Computed values

optB88-vdW//rev-vdW-DF2 run on the reaction Ir(MeCp)(chd)* → Ir(cyclo[C(CH2)CHCHCHCH])(chd)* + H* on Ir(211), chd: 1,3-cyclohexadiene (remark: the same calculation in rev-vdW-DF2 missed its lab check; an adsorbate's ring lies on the surface, and has nearly left its metal) finished: E_a from the adsorbed reactant = 1.57 eV
r2SCAN+rVV10//rev-vdW-DF2 run on the reaction CH3CH2I* → CH3CHI* + H* on Rh(111) precovered with 9.9 F per nm², 1.01 nm² cell (remark: the same calculation in rev-vdW-DF2 missed its lab check on clean surfaces' barriers; the slab's lower magnetic state isn't used) finished: E_a from the adsorbed reactant = 0.81 eV
rev-vdW-DF2 run on elementary step SiH₂CH₃* → CH₃* + SiH₂* over Si/Ti-terminated C54-TiSi₂(131) with lattice axes ordered a < b < c (remark: this method missed its lab check; the saddle has no imaginary mode on a rigid slab) finished: E_a from the adsorbed reactant = 0.52 eV
RPBE//rev-vdW-DF2 run on MoI₄* → MoI₃* + I* on Mo(110) precovered with 10.7 H/nm², 1.12 nm² cell (remark: it may split as it lands; the barrier may be too high, as the path starts above the reactants' lowest state) finished: E_a from the adsorbed reactant = 0.67 eV
optB88-vdW//rev-vdW-DF2 run on the reaction Al(C2H5)2* → Al(C2H5)* + C2H5* on Al-terminated NiAl(100) (remark: the same calculation in rev-vdW-DF2 missed its lab check) finished: E_a from the adsorbed reactant = 0.07 eV
r2SCAN+rVV10//rev-vdW-DF2 run on reaction Al(CH3)* → Al* + CH3* on Al-terminated Al3Ta(110) precovered with 9.3 C per nm², 1.4 nm² cell (remark: the same calculation in rev-vdW-DF2 missed its lab check on clean surfaces' barriers; the surface itself rearranges; the layer rearranges into a lower form than its reference; the layer has a lower arrangement that the search missed; counts from the reactant's rearranged layer; the top may be too high, as its layer is in a higher form than the reactant's; the search may have missed a lower arrangement of the layer; may include a further rebuilding of the surface; the top lies below the separated reactants or products) finished: E_a from the adsorbed reactant = -0.15 eV
rev-vdW-DF2 run on reaction Mo((CH3)3CNH)((CH3)3CN)N* → Mo((CH3)3CN)N* + (CH3)3CNH* on Mo/N-terminated β-Mo2N(001) (remark: this method missed its lab check) finished: E_a from the adsorbed reactant = 1.02 eV
optB88-vdW//rev-vdW-DF2 run on the reaction Al(CH3)I2* → AlI2* + CH3* on Al-terminated D023-ZrAl3(110) (remark: the same calculation in rev-vdW-DF2 missed its lab check) finished: E_a from the adsorbed reactant = 0.09 eV, transition-state energy referenced to the vapour-phase reactant = -1.89 eV
r2SCAN+rVV10//rev-vdW-DF2 run on the reaction WO2Cl2* → WOCl2* + O* on Si-terminated tetragonal WSi2(112) precovered with 7.2 H per nm², 1.24 nm² cell (remark: the same calculation in rev-vdW-DF2 missed its lab check on clean surfaces' barriers; the layer rearranges into a higher form than its reference, and a lower one may exist) finished: E_a from the adsorbed reactant = 1.00 eV
rev-vdW-DF2 run on bond scission in HCN* yielding CH* + N* on Si-terminated NbSi₂(10-12) after adsorption of an additional 3.9 Si atoms nm⁻², 1.53 nm² cell (remark: this method missed its lab check on clean surfaces' barriers; the search may have missed a lower arrangement of the layer) finished: E_a from the adsorbed reactant = 1.13 eV, transition-state energy referenced to the vapour-phase reactant = -0.46 eV
r2SCAN+rVV10//rev-vdW-DF2 run on dissociation of adsorbed MoBr₄ into adsorbed MoBr₃ and Br on Cl-covered, Si-terminated tetragonal MoSi₂(112) (8.1 Cl nm⁻²), 1.24 nm² cell (remark: the same calculation in rev-vdW-DF2 missed its lab check on clean surfaces' barriers; the surface itself rearranges; the layer has a lower arrangement that the search missed; the saddle has no imaginary mode on a rigid slab; the layer rearranges into a higher form than its reference, and a lower one may exist; may include a further rebuilding of the surface) finished: E_a from the adsorbed reactant = 1.55 eV
rev-vdW-DF2 run on surface reaction Ru(cyclo[CH₂CHCHCHCHCH])(CO)₃_ads → Ru(CO)₃_ads + cyclo[CH₂CHCHCHCHCH]_ads on Ru(10-11) (remark: this method missed its lab check; an adsorbate's ring lies on the surface, and has nearly left its metal; the barrier may be too low, as DFT didn't follow the whole path; the barrier may be far too high, as the path may not begin at the reactant's lowest pose) finished: E_a from the adsorbed reactant = 0.52 eV
r2SCAN+rVV10//rev-vdW-DF2 run on HCN(ad) → CN(ad) + H(ad) on Al/Co-terminated CoAl(110) precovered with 14.3 × 10¹⁴ Al atoms/cm², 0.91 nm² cell (remark: the same calculation in rev-vdW-DF2 missed its lab check on clean surfaces' barriers; the slab's lower magnetic state isn't used) finished: E_a from the adsorbed reactant = 1.39 eV, E_TS − E(separately adsorbed products) = 1.49 eV, transition-state energy referenced to the vapour-phase reactant = -0.27 eV, transition-state energy relative to that on the clean surface, both referenced to the gas phase = 1.35 eV
optB88-vdW//rev-vdW-DF2 run on the reaction IrF6* → IrF5* + F* on Si-terminated IrSi(011) (axes b < a < c) precovered with 7.6 I per nm², 1.57 nm² cell (remark: the same calculation in rev-vdW-DF2 missed its lab check on clean surfaces' barriers; the layer rearranges into a higher form than its reference, and a lower one may exist) finished: E_a from the adsorbed reactant = 0.21 eV
rev-vdW-DF2 run on reaction SiH₃Cl* → SiH₂Cl* + H* on Si-terminated TaSi₂(10-12) precovered with 7.9 CH₃O per nm², 1.53 nm² cell (remark: this method missed its lab check on clean surfaces' barriers; the surface itself rearranges; an adsorbed state may be short-lived; it may split as it lands; the layer has a lower arrangement that the search missed; the saddle has no imaginary mode on a rigid slab; the search may have missed a lower arrangement of the layer; may include a further rebuilding of the surface; the saddle is mainly another motion than the bond's breaking) finished: E_a from the adsorbed reactant = 0.31 eV
optB88-vdW//rev-vdW-DF2 run on reaction Al(N(CH3)2)(iPr-amd)* → Al(iPr-amd)* + N(CH3)2* on Al/Cu-terminated θ-CuAl2(101), iPr-amd: N,N'-diisopropylacetamidinate (remark: the same calculation in rev-vdW-DF2 missed its lab check) finished: E_a from the adsorbed reactant = 0.78 eV
r2SCAN+rVV10//rev-vdW-DF2 run on reaction Ta(HN(CH3)2)(N(CH3)2)2(NH)* → Ta(N(CH3)2)2(NH)* + HN(CH3)2* on N-terminated ε-TaN(10-11) (remark: the same calculation in rev-vdW-DF2 missed its lab check) finished: E_a from the adsorbed reactant = 0.46 eV
RPBE//rev-vdW-DF2 run on the reaction AlH(CH3)2* → Al(CH3)2* + H* on Al/Sc-terminated Al3Sc(111) precovered with 10.3 Sc per nm², 1.16 nm² cell (remark: the program warned about an electronic state; it may split as it lands) finished: E_a from the adsorbed reactant = 0.35 eV
r2SCAN+rVV10//rev-vdW-DF2 run on decomposition of SiH₂Cl₂* to SiHCl₂* + H* over silicon-terminated Mo₃Si(110) with preadsorbed fluorine (14.8 atoms/nm²), 1.35 nm² cell (remark: the same calculation in rev-vdW-DF2 missed its lab check on clean surfaces' barriers; the surface itself rearranges; the layer rearranges into a lower form than its reference; it may split as it lands; the layer has a lower arrangement that the search missed; counts from the reactant's rearranged layer; may include a further rebuilding of the surface) finished: E_a from the adsorbed reactant = 1.34 eV
optB88-vdW//rev-vdW-DF2 run on reaction Co(Me-amd)2* → Co(CH3NC(CH2)NCH3)(Me-amd)* + H* on Si-terminated CoSi2(111) precovered with 8.1 Cl per nm², 1.49 nm² cell, Me-amd: N,N'-dimethylacetamidinate (remark: the same calculation in rev-vdW-DF2 missed its lab check on clean surfaces' barriers; the surface itself rearranges; includes a transfer of charge that depends on the cell, and is probably overstated) finished: E_a from the adsorbed reactant = 2.48 eV
rev-vdW-DF2 run on surface reaction CH₃N(C)CHCH(O)N(CH₃)CH₃_ads → CH₃N(C)CHCH(O)N(CH₂)CH₃_ads + H_ads on single-crystal Co(0001) (remark: this method missed its lab check) finished: E_a from the adsorbed reactant = 0.97 eV
optB88-vdW//rev-vdW-DF2 run on reaction AlH(dmap)* → Al(dmap)* + H* on Al-terminated Ni2Al3(10-11), dmap: 1-dimethylamino-2-propoxide (remark: the same calculation in rev-vdW-DF2 missed its lab check) finished: E_a from the adsorbed reactant = 0.48 eV
RPBE//rev-vdW-DF2 run on reaction Si₃H₈* → SiH₃SiHSiH₃* + H* on Si-terminated NiSi₂(111) precovered with 7.8 CO per nm², 1.15 nm² cell (remark: the surface itself rearranges; the layer rearranges into a lower form than its reference; an adsorbed state may be short-lived; the layer has a lower arrangement that the search missed; counts from the reactant's rearranged layer; the top may be too high, as its layer is in a higher form than the reactant's; the layer is metastable; the reactant is unbound in this method, so this means little) finished: E_a from the adsorbed reactant = 1.28 eV
rev-vdW-DF2 run on reaction Pt(CH3)3(Cp)* → Pt(CH3)3* + (Cp)* on Si-terminated PtSi(011) (axes b < a < c) precovered with 2.5 H per nm², 1.58 nm² cell (remark: this method missed its lab check on clean surfaces' barriers; the path may rise further; only an estimate, as no saddle converged) finished: E_a from the adsorbed reactant = 0.35 eV
RPBE//rev-vdW-DF2 run on reaction CHC* → CH* + C* on Sc/Si-terminated ScSi(010) (axes c < a < b) finished: E_a from the adsorbed reactant = 1.77 eV
RPBE//rev-vdW-DF2 run on reaction Ni(dmap)2* → Ni(dmap)* + dmap* on Ni/Si-terminated NiSi(111), dmap: 1-dimethylamino-2-propoxide finished: E_a from the adsorbed reactant = 0.17 eV, transition-state energy referenced to the vapour-phase reactant = -2.55 eV
rev-vdW-DF2 run on the reaction AlH3* → AlH2* + H* on Al/Ru-terminated RuAl(110) (remark: this method missed its lab check; the top lies below the separated reactants or products) finished: E_a from the adsorbed reactant = 0.03 eV, transition-state energy referenced to the vapour-phase reactant = -3.86 eV
r2SCAN+rVV10//rev-vdW-DF2 run on splitting of chemisorbed SiClI₃ into adsorbed SiClI₂ and an iodine adatom on Si-terminated Mo₅Si₃(110) (remark: the same calculation in rev-vdW-DF2 missed its lab check) finished: E_a from the adsorbed reactant = 1.32 eV, transition-state energy referenced to the vapour-phase reactant = -1.13 eV
r2SCAN+rVV10//rev-vdW-DF2 run on the reaction HfHCp(NH)Cl* → HfCp(NH)Cl* + H* on Hf/N-terminated HfN(100) (remark: the same calculation in rev-vdW-DF2 missed its lab check) finished: E_a from the adsorbed reactant = 0.76 eV
rev-vdW-DF2 run on the reaction AlH(CH3)2* → AlH(CH3)* + CH3* on Al-terminated Al3Ti(110) precovered with 3.6 N(CH3)2 per nm², 1.4 nm² cell (remark: this method missed its lab check on clean surfaces' barriers; the layer rearranges into a higher form than its reference, and a lower one may exist; an adsorbed state may be short-lived; it may split as it lands; the saddle has no imaginary mode on a rigid slab) finished: E_a from the adsorbed reactant = 0.06 eV